{"formula": "OH-terminated a-MoO3 (4.1 OH/nm²) as a model for molybdenum native oxide", "case": "MoF6 adsorbed, supercell area of 1.46 nm²", "xc": "ωB97M-V//r²SCAN+rVV10", "remark": "not checked against measurements; one patch of a glass that a learned potential made", "molecular E_ads, negative for exothermic adsorption [eV]": -0.24}
{"formula": "clean TiN(100) surface", "case": "HfCl4 adsorbed on a full inhibitor layer of pyridine (bound by pyridine → C5H4N* + ½ H2; 4.5 per nm²), supercell area of 1.78 nm²", "xc": "optB88-vdW//r²SCAN+rVV10", "remark": "not checked against measurements", "molecular E_ads, negative for exothermic adsorption [eV]": -0.52}
{"formula": "clean Ru(0001)", "case": "dicarbonyl(cyclopentadienyl)(ethyl)ruthenium adsorbed on a full inhibitor layer of bis(dimethylamino)dimethylsilane (bound by SiMe2(NMe2)2 → SiC6H17N2* + ½ H2; 1.9 per nm²), supercell area of 1.57 nm²", "xc": "r²SCAN+rVV10", "remark": "not checked against measurements", "molecular E_ads, negative for exothermic adsorption [eV]": -0.66}
{"formula": "non-crystalline Al2O3 with 7.2 surface OH groups per square nanometer", "case": "tricarbonyl(trimethylenemethane)ruthenium adsorbed on a full inhibitor layer of butylphosphonic acid (bound by BuPO3H2 + OH* → PC4H10O3* + H2O; 5.4 per nm²), less one molecule per cell,, supercell area of 1.11 nm²", "xc": "HSE06-D3(BJ)//r²SCAN+rVV10", "remark": "not checked against measurements; one patch of a glass that a learned potential made; the reference layer relaxed to a lower form; the slab has a lower form", "molecular E_ads, negative for exothermic adsorption [eV]": -0.58}
{"formula": "methyl-terminated amorphous SiO2 with residual OH (2.8 Si-CH3 and 1.4 OH per nm²), a model of SiOCH", "case": "phenylphosphonic acid adsorbed, supercell area of 1.45 nm²", "xc": "r²SCAN+rVV10", "remark": "not checked against measurements; one patch of a glass that a learned potential made; the slab may have a lower form", "molecular E_ads, negative for exothermic adsorption [eV]": -1.43}
{"formula": "amorphous Si3N4 with 4.3 NH2 and 4.3 NH per 100 Å² of surface", "case": "MoCl5 adsorbed on a full inhibitor layer of HCOOH (bound by HCOOH + NH2* → CHO2* + NH3; 4.3 per nm²), supercell area of 1.16 nm²", "xc": "rev-vdW-DF2//r²SCAN+rVV10", "remark": "not checked against measurements; one patch of a glass that a learned potential made; the slab has a lower form", "molecular E_ads, negative for exothermic adsorption [eV]": -0.92}
{"formula": "clean Mo(110)", "case": "Mo(CO)6 adsorbed on a full inhibitor layer of methanethiol (bound by MeSH → CH3S* + ½ H2; 7.8 per nm²), supercell area of 1.54 nm²", "xc": "optB88-vdW//r²SCAN+rVV10", "remark": "not checked against measurements", "molecular E_ads, negative for exothermic adsorption [eV]": -0.55}
{"formula": "clean Co(0001)", "case": "MoO2Cl2 adsorbed on a full inhibitor layer of aniline (bound by aniline → C6H6N* + ½ H2; 2.0 per nm²), less one molecule per cell,, supercell area of 1.47 nm²", "xc": "r²SCAN+rVV10", "remark": "not checked against measurements", "molecular E_ads, negative for exothermic adsorption [eV]": -2.94}
{"formula": "Cu2O(100) with 5.6 bridging OH per nm² (a model of copper's native oxide)", "case": "tricarbonyl(trimethylenemethane)ruthenium adsorbed on a full inhibitor layer of aniline (bound by aniline + OH* → C6H6N* + H2O; 4.2 per nm²), less one molecule per cell,, 1.43 nm² cell", "xc": "r²SCAN+rVV10", "remark": "not checked against measurements", "molecular E_ads, negative for exothermic adsorption [eV]": -0.67}
{"formula": "native oxide of tungsten, modeled as amorphous WO3 with 4.1 OH per nm²", "case": "RuO4 adsorbed, supercell area of 1.46 nm²", "xc": "ωB97M-V//r²SCAN+rVV10", "remark": "not checked against measurements; one patch of a glass that a learned potential made", "molecular E_ads, negative for exothermic adsorption [eV]": -0.65}
{"formula": "AlN(0001), with NH2 on three in four of the top Al atoms and NH3 on the rest, carrying the product of N-H* + Mo(NtBu)2(NMe2)2 → N-Mo(NtBu)2(NMe2)* + HNMe2", "case": "H2 adsorbed, supercell area of 1.00 nm²", "xc": "HSE06-D3(BJ)//r²SCAN+rVV10", "remark": "not checked against measurements; the polar slab has an unscreened field; the precursor's own reaction is doubtful", "molecular E_ads, negative for exothermic adsorption [eV]": -0.12}
{"formula": "pristine Ge(100) with tilted dimers in a p(2×2) arrangement", "case": "methylsilane adsorbed, supercell area of 1.28 nm²", "xc": "r²SCAN+rVV10", "molecular E_ads, negative for exothermic adsorption [eV]": -0.53}
{"formula": "non-crystalline TiO2 with 4.1 surface OH groups per square nanometer", "case": "H2O adsorbed on a full inhibitor layer of 3-hexyne (bound by hexyne + H* → C6H11*; 2.7 per nm²), supercell area of 1.46 nm²", "xc": "rev-vdW-DF2//r²SCAN+rVV10", "remark": "r2SCAN+rVV10 missed its lab check on layers' densities and losses; one patch of a glass that a learned potential made", "molecular E_ads, negative for exothermic adsorption [eV]": -0.73}
{"formula": "clean (010) surface of orthorhombic NiSi (Pnma, b < a and b < c)", "case": "H2 adsorbed, supercell area of 1.13 nm²", "xc": "optB88-vdW//r²SCAN+rVV10", "remark": "not checked against measurements; the slab has a lower form", "molecular E_ads, negative for exothermic adsorption [eV]": -0.10}
{"formula": "hydroxylated monoclinic ZrO2(-111), with 4.5 bridging OH per nm²", "case": "MoO2Cl2 adsorbed on a full inhibitor layer of acetic acid (bound by AcOH + OH* → C2H3O2* + H2O; 4.5 per nm²), less one molecule per cell,, 1.33 nm² cell", "xc": "HSE06-D3(BJ)//r²SCAN+rVV10", "remark": "not checked against measurements; includes a rearrangement of the surface", "molecular E_ads, negative for exothermic adsorption [eV]": -2.14}
{"formula": "clean Cu(111)", "case": "trimethylaluminium adsorbed on a full inhibitor layer of acetic acid (bound by AcOH → C2H3O2* + ½ H2; 6.7 per nm²), supercell area of 1.48 nm²", "xc": "rev-vdW-DF2//r²SCAN+rVV10", "remark": "not checked against measurements", "molecular E_ads, negative for exothermic adsorption [eV]": -0.33}
{"formula": "non-crystalline HfO2 with 6.7 surface OH groups per square nanometer", "case": "H2 adsorbed on a full inhibitor layer of butanethiol (bound by BuSH + OH* → C4H9S* + H2O; 3.3 per nm²), supercell area of 1.19 nm²", "xc": "HSE06-D3(BJ)//r²SCAN+rVV10", "remark": "r2SCAN+rVV10 missed its lab check on layers' densities and losses; one patch of a glass that a learned potential made", "molecular E_ads, negative for exothermic adsorption [eV]": -0.02}
{"formula": "clean W(110)", "case": "SiH3(NSi2H6) adsorbed on a full inhibitor layer of (dimethylamino)trimethylsilane (bound by SiMe3(NMe2) → SiC5H14N* + ½ H2; 2.0 per nm²), supercell area of 1.48 nm²", "xc": "optB88-vdW//r²SCAN+rVV10", "remark": "not checked against measurements; the inhibitors move aside, over an unknown barrier", "molecular E_ads, negative for exothermic adsorption [eV]": -2.39}
{"formula": "OH-terminated disordered RuO2 layer on Ru(0001) at 3.8 OH/nm², modelling native ruthenium oxide", "case": "butanethiol adsorbed, supercell area of 1.57 nm²", "xc": "r²SCAN+rVV10", "remark": "not checked against measurements; one patch of a glass that a learned potential made", "molecular E_ads, negative for exothermic adsorption [eV]": -1.75}